Simulation summary

(001)-oriented MnFeCo6 surface (space group Amm2), top layer FeCo3, then MnCo3
functional: r2SCAN
work function: 4.87 eV

AgCrF7 (space group Pnma), neutral F monovacancy (VF), F-rich chemical potential, lattice site 4c, frac. coords. [0.11, 0.25, 0.64]
functional: r2SCAN
formation energy: 1.27 eV

Y2AlGe3 (space group Pnma), neutral Ge monovacancy (VGe), Ge-rich chemical potential, lattice site 4c, frac. coords. [0.03, 0.25, 0.68]
functional: r2SCAN
formation energy: 0.61 eV

InGaN2 (space group I-42d), Sn replacing In (SnIn), reservoirs: phases into which the host would decompose
functional: r2SCAN with HSE06 band edges
formation energy with Fermi level at valence band top (charge +1): -1.38 eV
formation energy with Fermi level at valence band top (charge 0): 0.11 eV

Mo0.375Al0.625P (space group F-43m), substitutionally disordered alloy
functional: r2SCAN
remark: The cell didn't keep the structure that is given, since its atoms lie 0.36 Å (rms) from their sites, so its values are those of a distorted form
mixing energy: 62.5 meV/atom
interaction parameter: 0.533 eV per shared site
density: 3.49 g/cm³
volume above Vegard's law: -2.2 %

corundum (Al2O3), Cu–C complex (Cu_i–C_O)
functional: HSE06
remark: C_O–Cu_i(+8) may not be converged; C_O(+6) may not be converged; a level of C_O–Cu_i may be missing
binding energy (positive if they attract) (C_O(+6) + Cu_i(+2) → C_O–Cu_i(+8)): -3.06 eV

(512)-oriented Ca3HfZr2N6 surface (space group C2/m), top layer CaZrN2 (out of Ca3HfZr2N6), then Ca2HfZrN4 (out of Ca3HfZr2N6) and Ca3HfZr2N6, from the bulk band edges
functional: r2SCAN
electron affinity: 2.69 eV

C28H28CuN14 (space group P-1), (111) surface, ending in H over N (out of C2HN2), C, H (out of CH), C, HN2, C (out of CH), CHN, H, H, H, C2HN (out of C2HN2), CH, CH3 and C2H2
functional: r2SCAN+rVV10
moment within spheres of topmost atoms (Cu): 0.60 μB

(111)-oriented NiGaCr4Se8 surface (space group F-43m), top layer half a plane of Cr, then Ni, from the bulk band edges
functional: HSE06
ionization energy: 5.53 eV

K3NaP2O6F2 (space group P-3m1), (10-10) surface, ending in half a plane of KNa over 2 O, from the bulk band edges
functional: HSE06
electron affinity: -0.76 eV

h-BN (space group P63/mmc), N–C complex (NB–CB)
functional: HSE06
transition level above valence band (+2/+1): 0.62 eV
transition level below conduction band (+2/+1): 4.93 eV
transition level above valence band (+1/0): 2.81 eV
transition level below conduction band (+1/0): 2.74 eV
transition level above valence band (0/-1): 4.50 eV
transition level below conduction band (0/-1): 1.05 eV

(010)-oriented LuBiO3 surface (space group Pnma), top layer half a plane of BiO, then O
functional: r2SCAN
outer atoms move out from slab middle (Bi): 0.14 Å
outer atoms move out from slab middle (O): -0.27 Å

LaNb7O12 (space group P21/c), F replacing O (FO), site 2a: 0 0 0
functional: r2SCAN with HSE06 band edges
remark: further charges may be stable
unpaired electrons (charge +1): 0.00
unpaired electrons (charge 0): 1

Bi2MgO4 (space group C2/m), Sm replacing Bi (SmBi)
functional: HSE06
remark: 4f levels left out
transition level above valence band (+2/+1): 0.30 eV
transition level below conduction band (+2/+1): 2.93 eV
transition level above valence band (+1/0): 0.32 eV
transition level below conduction band (+1/0): 2.91 eV

MgCdSi2P4 (space group I-4), P vacancy
functional: DD-RSH-CAM
transition level above valence band (0/-1): 1.45 eV
transition level below conduction band (0/-1): 0.76 eV

(100)-oriented Ti2Ni surface (space group Fd-3m), top layer half a plane of Ti, then 2 Ni
functional: r2SCAN
outer atoms move out from slab middle (Ti): -0.08 Å

zinc-blende GaAs (space group F-43m), Ga on As's site next to Zn on Ga's site
functional: HSE06
remark: shallow levels aren't counted
highest stable charge: 1 e
lowest stable charge: -2 e

GaTe0.25Se0.75 (space group P63/mmc), random alloy
functional: HSE06
computed band gap: 1.68 eV

(103)-oriented ScSn2 surface (space group I41/amd), top layer Sn, then Sn, Sn and Sc
functional: r2SCAN
work function: 4.34 eV

Cd2OSe (space group I-42d), Se vacancy
functional: HSE06
remark: further charges may be stable
transition level above valence band (+2/+1): 0.80 eV
transition level below conduction band (+2/+1): 0.03 eV
transition level above valence band (+1/0): 0.84 eV
transition level below conduction band (+1/0): 0.00 eV

two-layer pseudowollastonite (CaSiO3)
functional: r2SCAN with HSE06 band edges
remark: only lower bounds
p type limit above valence band: 1.14 eV
n type limit below conduction band: 0.93 eV

tetragonal Mo5Si3 (space group I4/mcm), dilute As solute
functional: r2SCAN
remark: it replaces Si
heat of solution at saturation: 0.66 eV
change of volume: 1.8 Å³ per solute atom

CaCu2O4 (space group I41/a), interstitial O, in equilibrium with the phases into which the crystal would decompose
functional: r2SCAN with HSE06 band edges
formation energy with Fermi level in mid gap: 2.67 eV

Cd4Te3Se (space group R3m), interstitial Te (Te_i), under the most favorable growth conditions for the defect
functional: r2SCAN+rVV10 with HSE06 band edges
formation energy with Fermi level in mid gap: 1.45 eV